| crystal | case | functional | remark | G(product complex) − G(separated reactants) at 25 °C [kJ/mol] |
|---|---|---|---|---|
| aqueous-phase oxidation of Ga(OH)2(H2O)-AsH2 (a cluster representing GaAs) at the Ga-As bond by the HO2⁻ ion | 1 M etchant, +3 explicit H2O, multi-step oxidation | PBE0-D3(BJ)/SMD//B3LYP-D4 | this method missed its lab check; includes the metal's uptake of water; the metal may hold too few waters | -346.4 |
| aqueous cleavage of the Si-N bond of Si(OH)3-NH2 (a cluster model of silicon nitride) by water (helped by NH4⁺) | microsolvated by 3 extra waters, 1 mol/L etchant, associative route | PBE0-D3(BJ)/SMD//B3LYP-D4 | this method missed its lab check | -34.9 |
| the aqueous cleavage of the Ta-O bond of TaO(OH)2-OTaO(OH)2 (a cluster model of Ta2O5) by HF | 3 further explicit waters, etchant at 1 mol/L, a path on which the metal first binds the new group | r2SCAN-D4/SMD//B3LYP-D4 | this method missed its lab check; includes the metal's uptake of water; the metal may hold too few waters; forms with a further bridge, which can be much lower, were left out | -84.3 |
| the aqueous cleavage of the Si-N bond of Si(NH2)3-NHSiH3 (a cluster model of silicon nitride) by HF with acetic acid | 3 further explicit waters, etchant at 1 mol/L, its parts already together, associative path | ωB97M-V/SMD//B3LYP-D4 | this method missed its lab check | -95.1 |